A kink in the A-type step on the (111) surface of iridium [Fm-3m] (non-reconstructed (659) vicinal model, 9.5 Å between kinks, 8.9 Å terraces) was studied in r²SCAN+rVV10 on rescaled PBEsol geometries (remark: this method missed its lab check; not converged with the slab's thickness or the k-mesh), where its E_kink equals 270 meV, its average distance between independent, thermally generated kinks as estimated at 25 °C equals 5100 nm, its average distance between independent, thermally generated kinks as estimated at 200 °C equals 100 nm and its average distance between independent, thermally generated kinks as estimated at 400 °C equals 15 nm.

Within DD-PBE0 on HSE06 geometries, S on O's site next to a vacancy of Hf in monoclinic HfO2 [P21/c] (charge -1, spin 1/2, on the O site with 3 Hf at a mean 2.08 Å, about C1 symmetry, nucleus: S with 1 O at 1.61 Å and 2 Hf at 2.77 to 3.30 Å, part of the defect and with the most spin) (remark: this charge is never the stable one) is found to have a ³³S quadrupolar coupling constant CQ of 46.7 MHz and a net spin within the atom's Voronoi cell of 0.620 electrons.